First-principles data

When KAgBr3 [Pnma] is calculated with r²SCAN, the density is 4.21 g/cm³, the energy above competing phases is -33 meV/atom, the cohesive energy is 2.57 eV/atom and the states at Fermi level is 0.22 per eV per atom.

We ran r²SCAN on cubic Y₂Co₃Al [P4₃32] and found that its density is 6.39 g/cm³, its energy above competing phases is 63 meV/atom, its cohesive energy is 4.52 eV/atom and its states at Fermi level is 0.86 per eV per atom.

When trigonal CsV₂AsO₈ [P3̄] is calculated with r²SCAN, the density is 3.76 g/cm³, the energy above competing phases is 14 meV/atom and the cohesive energy is 5.13 eV/atom.

When cubic AlSb [F4̄3m] is calculated with r²SCAN, the density is 4.19 g/cm³, the energy above competing phases is -270 meV/atom and the cohesive energy is 3.34 eV/atom. When it is measured, the density is 4.28 g/cm³ and the cohesive energy is 160 kcal/mol (ZnS type, atomization enthalpy at 298 K, thermochemical cycle).

We ran r²SCAN on hexagonal Mn₂IrBe₃ [P6₃/mmc] and found that its density is 8.12 g/cm³, its cohesive energy is 4.54 eV/atom and its states at Fermi level is 0.335 per eV per atom.

When orthorhombic La₅Ni₂Sn [Cmcm] is calculated with r²SCAN, the density is 6.62 g/cm³, the energy above competing phases is 92 meV/atom, the cohesive energy is 4.38 eV/atom and the states at Fermi level is 0.89 per eV per atom.

When Sb2S3 [P21/m] is calculated with r2SCAN+rVV10, the density is 4.36 g/cm³, the energy above competing phases is 25 meV/atom and the cohesive energy is 3.26 eV/atom. Measurements on Sb2S3 (Pnma) find a cohesive energy of 3.12 eV per atom (heats of formation). Measurements on Sb2S3 (stibnite, Pnma) find a density of 4.5 g/cm³ (specific gravity).

We ran r²SCAN on K3Sb7 [P63mc] and found that its density is 3.00 g/cm³, its energy above competing phases is 33 meV/atom and its cohesive energy is 2.37 eV/atom.

We ran r²SCAN on κ-carbide Co₃AlC and found that its density is 6.97 g/cm³, its energy above competing phases is 111 meV/atom, its cohesive energy is 5.18 eV/atom and its states at Fermi level is 0.35 per eV per atom.

When LiSbO3 [C2/m] is calculated with r2SCAN+U, the density is 5.06 g/cm³ and the energy above competing phases is 16 meV/atom.

When Pt3Bi [Pm-3m] is calculated with r²SCAN, the density is 18.57 g/cm³, the cohesive energy is 4.75 eV/atom and the states at Fermi level is 0.872 per eV per atom.

When hexagonal Mg₂NiSi [P6₃/mmc] is calculated with PBE, the density is 3.24 g/cm³, the energy above competing phases is 152 meV/atom, the cohesive energy is 3.26 eV/atom and the states at Fermi level is 0.56 per eV per atom.

We ran PBE on TbScO3 [Pnma] and found that its density is 6.65 g/cm³ and its energy above competing phases is 22 meV/atom.

When tetragonal GdMg₃Tl₄ [P4/mmm] is calculated with r²SCAN, the density is 8.81 g/cm³, the energy above competing phases is 36 meV/atom, the cohesive energy is 2.34 eV/atom and the states at Fermi level is 0.45 per eV per atom.

When tetragonal CsReH₇ [P4/mmm] is calculated with r²SCAN, the density is 4.36 g/cm³, the energy above competing phases is 90 meV/atom and the cohesive energy is 2.86 eV/atom.

When trigonal LiCrVCl₆ [P3̄1c] is calculated with PBE, the density is 2.98 g/cm³, the energy above competing phases is 80 meV/atom and the cohesive energy is 3.46 eV/atom.

When triclinic Li₁₁P₂S₉Cl₃ [P1] is calculated with r2SCAN+rVV10, the density is 1.88 g/cm³, the energy above competing phases is 34 meV/atom and the cohesive energy is 3.61 eV/atom.

We ran r²SCAN on FeGa2 [I-42d] and found that its density is 7.66 g/cm³, its energy above competing phases is 127 meV/atom and its cohesive energy is 3.43 eV/atom.

When CsSc(SeO3)2 [R-3m] is calculated with PBE, the density is 3.78 g/cm³, the energy above competing phases is 6 meV/atom and the cohesive energy is 4.62 eV/atom.

When orthorhombic LuMnCo [Imma] is calculated with r²SCAN, the density is 9.94 g/cm³, the cohesive energy is 4.25 eV/atom and the states at Fermi level is 0.69 per eV per atom.

When orthorhombic NaMgPO₄·H₂O [Pmn2₁] is calculated with r²SCAN, the density is 2.66 g/cm³, the energy above competing phases is 18 meV/atom and the cohesive energy is 4.70 eV/atom.

When monoclinic CsNaFe₂O₄ [P2₁] is calculated with r²SCAN, the density is 4.20 g/cm³, the energy above competing phases is 39 meV/atom and the cohesive energy is 4.55 eV/atom.

When Ca3BiCl3 [Pm-3m] is calculated with PBE, the density is 3.28 g/cm³, the energy above competing phases is 71 meV/atom and the cohesive energy is 3.60 eV/atom.

When triclinic Na₂CuV₂F₁₄ [P1̄] is calculated with r2SCAN+U+rVV10, the density is 3.32 g/cm³ and the energy above competing phases is 20 meV/atom.